Calculated properties

With HSE06+SOC, we obtain for rock-salt lead monotelluride a mh of 0.065 m0, a hole DOS effective mass of 0.19 m0 and an effective density of states in the valence band at 300 K of 2.2e+18 cm⁻³. Experimentally, PbTe (Fm-3m) has a hole mass of 0.14 m_e (halite, density-of-states).
Calculations on Ba3 Ni1 O4 (R-3, #148) with r²SCAN+U yield an ab-plane hole mass of 1.9 m0 and a mh* along c of 5.1 m0.
With r2SCAN, we obtain for Cr1 N1 O1 (C2/m, #12) a hole effective mass at 6° from the a* axis of 0.27 m0, a hole effective mass along the b axis of 2.0 m0 and a hole band mass in a direction inclined at 6° to [001] of 2.3 m0.
With r2SCAN, we obtain for Bi1 F6 Na2 (P4₂/mnm, #136) an ab-plane hole mass of 22 m0 and a mh* along c of 15 m0.